DFT results

r2SCAN with HSE06 band edges run on HoAsO4 in I41/amd, interstitial As, in the growth that favours it most finished: formation energy in the +5 charge state with the Fermi level at the valence band maximum = -5.48 eV, formation energy in the +4 charge state with the Fermi level at the valence band maximum = -4.16 eV, formation energy in the +3 charge state with the Fermi level at the valence band maximum = -3.52 eV, formation energy in the +2 charge state with the Fermi level at the valence band maximum = -1.14 eV, formation energy in the +1 charge state with the Fermi level at the valence band maximum = 1.02 eV, formation energy in the 0 charge state with the Fermi level at the valence band maximum = 5.16 eV
r2SCAN+rVV10 run on SrAu2F12 in P-4m2 finished: monolayer electron affinity = 7.85 eV, out-of-plane distance between a layer's outermost nuclei = 7.62 Å, relaxation strain of the exfoliated layer = -7.0 %, centre-to-centre layer separation in the crystal = 6.50 Å, shortest interatomic distance between layers = 2.70 Å